DFT results

compound	system	theory	remark	thermochemical threshold energy at 0 K [eV]
the gas-phase dissociative ionization e⁻ + WHCl → WCl + H⁺ + 2 e⁻	-	CCSD(T)//ωB97X-D3(BJ)	not checked against measurements	16.56
the gas-phase dissociative ionization e⁻ + AlH3(PMe3) → AlH2(PMe3)⁺ + H + 2 e⁻	-	r2SCAN-D4//ωB97X-D3(BJ)	not checked against measurements	8.83
electron-induced dipolar dissociation of gaseous AlH<sub>3</sub>(NH<sub>3</sub>) into H⁻ and AlH<sub>2</sub>(NH<sub>3</sub>)⁺	-	r2SCAN-D4//ωB97X-D3(BJ)	not checked against measurements	8.57
the gas-phase dissociative ionization e⁻ + GaCl(NMe2)2 → Ga(NMe2)2 + Cl⁺ + 2 e⁻	-	r2SCAN-D4//ωB97X-D3(BJ)	not checked against measurements	17.47
gas-phase dissociative ionization e⁻ + W(CO)4(CNMe) → W(CO)3(CNMe) + CO⁺ + 2 e⁻	CNMe: methyl isocyanide	PBE0-D3(BJ)//ωB97X-D3(BJ)	not checked against measurements	16.01
electron-induced dipolar dissociation of gaseous BFCl into F⁻ and BCl⁺	-	ωB97M-V//ωB97X-D3(BJ)	not checked against measurements	11.90
the gas-phase dissociative electron attachment e⁻ + TiCl3(acac) → TiCl3⁻ + acac	acac: acetylacetonato	PBE0-D3(BJ)//ωB97X-D3(BJ)	not checked against measurements	1.71
gas-phase dissociative ionization e⁻ + nPrOH → nPr + OH⁺ + 2 e⁻	parent molecule: 1-propanol	CCSD(T)//ωB97X-D3(BJ)	-	16.90
the gas-phase dissociative electron attachment e⁻ + BiOCl → BiCl + O⁻	-	CCSD(T)//ωB97X-D3(BJ)	not checked against measurements	2.12
the gas-phase dissociative electron attachment e⁻ + BiOF → BiO + F⁻	-	r2SCAN-D4//ωB97X-D3(BJ)	not checked against measurements	0.69
gas-phase dissociative electron attachment e⁻ + MoCp2Me2 → MoCp2Me + CH3⁻	-	PBE0-D3(BJ)//ωB97X-D3(BJ)	not checked against measurements	1.86
gas-phase DEA reaction e⁻ + TaI → Ta⁻ + I	-	PBE0-D3(BJ)//ωB97X-D3(BJ)	not checked against measurements; includes a large, rough spin-orbit shift; a ground state's spin is unsure; an atom's spin-orbit lowering may be too small	2.65
gas-phase dissociative electron attachment e⁻ + NMe2Pr → nPr + NMe2⁻	parent molecule: N,N-dimethylpropylamine	CCSD(T)//ωB97X-D3(BJ)	not checked against measurements	2.82
the gas-phase dissociative electron attachment e⁻ + NsBu2 → CH3CH2CH(CH3)N + CH3CHCH2CH3⁻	parent molecule: di-sec-butylaminyl radical	B2GP-PLYP-D3(BJ)//ωB97X-D3(BJ)	not checked against measurements	3.33
gas-phase EI fragmentation pathway CHF<sub>2</sub>O + e⁻ → HCOF + F⁺ + 2e⁻	parent molecule: difluoromethoxy radical	CCSD(T)//ωB97X-D3(BJ)	not checked against measurements	18.36
the gas-phase dissociative electron attachment e⁻ + P(O)H2 → PH2 + O⁻	-	B2GP-PLYP-D3(BJ)//ωB97X-D3(BJ)	not checked against measurements	3.21
the gas-phase ion-pair formation e⁻ + Ta(NtBu)Br2 → Ta(NtBu)Br⁺ + Br⁻ + e⁻	-	PBE0-D3(BJ)//ωB97X-D3(BJ)	not checked against measurements	8.17
gas-phase dissociative ionization e⁻ + Zn(OH)(iPr-amd) → Zn(OH) + iPr-amd⁺ (rearranged) + 2 e⁻	iPr-amd: N,N'-diisopropylacetamidinato	B2GP-PLYP-D3(BJ)//ωB97X-D3(BJ)	not checked against measurements	9.25
gas-phase electron–RuCl3 collision process yielding the RuCl2⁺ fragment ion, a neutral Cl atom and 2 free electrons	-	CCSD(T)//ωB97X-D3(BJ)	not checked against measurements	12.11
gas-phase EI fragmentation pathway GaCl(OH)<sub>2</sub> + e⁻ → [GaCl(OH)]⁺ + OH + 2e⁻	-	PBE0-D3(BJ)//ωB97X-D3(BJ)	not checked against measurements	12.12
the gas-phase dissociative electron attachment e⁻ + SiMe3(NHMe) → SiMe3 + NHMe⁻	-	PBE0-D3(BJ)//ωB97X-D3(BJ)	not checked against measurements	3.85
the gas-phase ion-pair formation e⁻ + ReCl4 → ReCl3⁺ + Cl⁻ + e⁻	-	PBE0-D3(BJ)//ωB97X-D3(BJ)	not checked against measurements	7.95
the gas-phase dissociative electron attachment e⁻ + Se(CF3)Cl → SeCl + CF3⁻	-	PBE0-D3(BJ)//ωB97X-D3(BJ)	not checked against measurements	0.91
the gas-phase dissociative electron attachment e⁻ + SiMe3(NEt2) → SiMe2(NEt2) + CH3⁻	-	B2GP-PLYP-D3(BJ)//ωB97X-D3(BJ)	not checked against measurements	3.82